Simulation summary

tetragonal Co3Cu2RuTi6 (space group #99), point defect Fe_Ru, 1 in 4 by DFT-PBEsol (remark: doubtful: two programs disagree under PBEsol) -> net spin moment of the cell 1.025 μB
Mg3Au4Zn (space group P4/mmm), (110) surface, 4.6 Å film by DFT-PBEsol -> surface energy 0.93 J/m2
tetragonal AlPt5Sn (space group #123), neutral point defect Pt_Sn, 28-atom cell by DFT-PBEsol -> density of states within about 0.4 eV of the Fermi level 0.664 states/eV per atom
tetragonal Ag2BeI4 (space group #121), (101)-oriented surface, 11.2 Å film by HISS (remark: doubtful: it includes the strain energy of another functional's geometry) -> surface energy 0.08 J/m2
rhombohedral NbS8Zr3 (space group #166), 2D sheet, 1 layer by r2SCAN+rVV10 -> work function 5.48 eV
cubic AuNi4Tm (space group #216) by DFT-PBEsol -> lattice constant a 6.844 Å [measured: a = 6.982 Å (MgSnCu4 type, X-ray diffraction)]
NbCuSe2 (space group P63mc) by PET-OMat-S (machine-learned potential) -> formation energy -0.57 eV/atom
Ca2RhNiGe2 (space group P-4m2) by r2SCAN+rVV10 -> density of states within about 0.4 eV of the Fermi level 0.733 states/eV per atom
monoclinic AsAuCaO6Sr (space group #8) by RS-DDH -> computed band gap 3.67 eV
hexagonal FeGa3Ge2La3 (space group #189) by HSE03 -> computed band gap 0.00 eV
μ-Co7Ta6 by EAM (force field) -> elastic constant C44 33.48 GPa, Poisson's ratio (Hill average) 0.364, longitudinal speed of sound in a polycrystal 4.168 km/s, transverse speed of sound in a polycrystal 1.925 km/s, elastic Debye temperature 268.0 K
Bi2Sb2Se3Te3, 2D sheet by PBEsol+D3 -> ionization potential 5.45 eV
monoclinic Co2Fe3Ga (space group #12) by PBEsol+DMFT -> computed band gap 0.00 eV
hexagonal Ba5Ga5Sn (space group #187), point defect Hf_Ba (14-fold site), 1 in 15 by DFT (r2SCAN) -> substitution energy 2.20 eV
wolframite NiO4W by BEEF-vdW (remark: not the ground state) -> computed widest gap near the Fermi level 0.811 eV, computed gap between filled and empty levels 0.811 eV [measured: band gap 2.97 eV (wolframite)]
monoclinic Fe2Ir (space group #12), (100)-oriented surface, 16.7 Å film by DFT-PBEsol -> work function 4.65 eV